DFT (r2SCAN) predicts that Sc2Rh5ZnSi2 [P4/mbm] has a ρ × λ (worst axis) of 109 ×10⁻¹⁶ Ω m².
DFT (r2SCAN) predicts that Ca2Y3Sn4 [P21/c] has an electric field gradient Vzz at Ca of -1.02 ×10²¹ V/m², a η of the EFG at Ca of 0.92, a magnitude of the Ca quadrupole coupling constant of 1.01 MHz and a maximum calcium nuclear quadrupole resonance (NQR) frequency of 0.197 MHz.
DFT (r2SCAN) gives Sr2Cu4BiSb3 [P-4m2] a Drude plasma frequency of 4.62 eV, an RMS Fermi velocity of 8.04 ×10⁵ m/s, a product of electrical resistivity ρ and carrier mean free path λ of 20.0 ×10⁻¹⁶ Ω m², a smallest principal plasma frequency of 2.29 eV, a Drude plasma energy (maximum over directions) of 5.42 eV and a figure of merit ρλ along the optimal transport axis of 15.2 ×10⁻¹⁶ Ω m².
r2SCAN+U+rVV10 gives Rb2VI5Br [Fmm2] a cell volume per atom of 37.6 Å^3/atom.
hybrid DFT (HSE06) gives Nd2WO6 [P212121] (remark: 4f levels left out) a calculated energy gap of 4.89 eV.
DFT (r2SCAN) gives Na4IrO4 [I4/m] a bulk-to-shear modulus ratio of 1.85, a longitudinal sound velocity of 4.32 km/s, a transverse speed of sound of 2.42 km/s, a mean sound speed of 2.70 km/s, a Debye characteristic temperature of 340 K and a κ_min of 0.91 W m⁻¹ K⁻¹.
r2SCAN+rVV10 shifted to the HSE06 gap predicts that actinium chloride [P63/m] has an ordinary index no at 589 nm (E ⊥ c) of 1.85 and a real part of the refractive index for E ∥ c at 589 nm of 1.88.
DFT (r2SCAN) gives C4H7CdN3O6S [P-1] a r2SCAN gap without SOC of 3.26 eV.
r2SCAN+rVV10 predicts that Ba2BiAs [Cmcm] has an average Bader volume of Ba of 30.0 Å³, an average Bader volume of Bi of 47.2 Å³ and an average Bader volume of As of 41.7 Å³.
r2SCAN+U gives Li5Fe5Si7O24 [P1] an elastic modulus c11 of 113 GPa, an elastic modulus c12 of 22.3 GPa, an elastic modulus c13 of 41.4 GPa, an elastic modulus c22 of 98.6 GPa, an elastic modulus c23 of 28.4 GPa and an elastic modulus c33 of 97.9 GPa.
DFT (r2SCAN) predicts that Y3PtAl3Sn2 [P-62m] has an absorption cross section per unit volume of a small sphere in water from 400 to 700 nm of 11 μm²/μm³ and an absorption cross section per unit volume of a small sphere in water from 700 to 1350 nm of 4.3 μm²/μm³.
r2SCAN+rVV10 predicts that Tl2ScSnSe4 [P2/m] has a ΔHf of -0.95 eV per atom.
DFT (r2SCAN) predicts that Sr2PtCu3Ge4 [P-4m2] has an average Bader volume of Sr of 17.8 Å³, an average Bader volume of Pt of 23.7 Å³, an average Bader volume of Cu of 15.8 Å³ and an average Bader volume of Ge of 20.2 Å³.
DFT (r2SCAN) predicts that Mg4ZnTa3N8 [R-3m] has an imaginary part of the interband dielectric function at 3 eV of 5.7 and an imaginary part of the interband dielectric function at 5 eV of 3.0.
r2SCAN+rVV10 predicts that C7H5BiMoO2 [C2/c] has a calculated minimum direct band gap with spin-orbit coupling of 1.72 eV.
r2SCAN+rVV10 gives NaAuPaTe3 [P21/m] a largest spin magnetic moment in an atom-centered sphere of 1.03 Bohr magnetons.
r2SCAN+rVV10 predicts that Ca5Sb3Br [P63/mcm] has a ΔHf of -1.45 eV per atom.
hybrid DFT (HSE06) gives Sr5SeS4 [C2/m] a calculated energy gap of 3.29 eV.
DFT (r2SCAN) gives Y3MgPd3 [Cmcm] a hyperbolic window width of 0.00 eV and an average interband ε₂ between 800 and 2500 nm of 44.
r2SCAN+rVV10 predicts that CsHgBr3 [Pm-3m] has an avg. Bader charge (Cs) of 0.87 e, an avg. Bader charge (Hg) of 0.74 e and an avg. Bader charge (Br) of -0.54 e.
DFT (r2SCAN) predicts that Cu5AgAl2 [Pbam] has a CIELAB lightness of 76, an a* value of 18, a colour coordinate b* of -2 and a colour coordinate C* (CIELAB) of 18.
DFT (r2SCAN) predicts that Mg5Ni9P7 [P-6] has an imaginary part of the interband dielectric function at 3 eV of 12 and an imaginary part of the interband dielectric function at 5 eV of 7.9.
r2SCAN+rVV10 gives Bi4CdS7 [Cm] a Bi 6s orbital occupancy per atom of 2.0, a mean energy of the filled bismuth 6s states measured from the valence band edge of -10.07 eV, a Bi 6p orbital occupancy per atom of 2.2, a Cd 4d orbital occupancy per atom of 10, a mean energy of the filled cadmium 4d states measured from the valence band edge of -7.96 eV and a S 3p orbital occupancy per atom of 4.7.
DFT (r2SCAN) gives ScRuGe2 [Pbam] a Sc 3d orbital occupancy per atom of 1.9, a band center ε_3d − EF of occupied Sc states of -2.25 eV, a Ru 4d orbital occupancy per atom of 7.5, a band center ε_4d − EF of occupied Ru states of -2.68 eV, a Ge 4s orbital occupancy per atom of 1.4 and a band center ε_4s − EF of occupied Ge states of -9.03 eV.